Calculated properties

a (100)-oriented LaPdIn$_5$ surface [P4/mmm] (terminated by half a plane of In over LaPdIn$_2$) was studied in r2SCAN, where its vacuum work function equals 4.21 eV.